Simulation summary

an NbOI2-type monolayer of NbOClBr (Cl and Br on alternate bridges, with the metals paired across Cl), relaxed from a polar start | GGA-PBEsol (remark: not checked against measurements) | lattice parameter along the metal-oxygen chain axis: 3.865 Å | unit-cell length along the halogen-bridged direction: 6.842 Å | thickness between the outermost atomic planes: 3.87 Å | metal dimerization, long minus short metal-metal distance across the halogen bridges: 0.989 Å | in-plane polarization P_2D: 132 pC/m | effective charge per metal atom averaged over the polar displacement: 10.2 e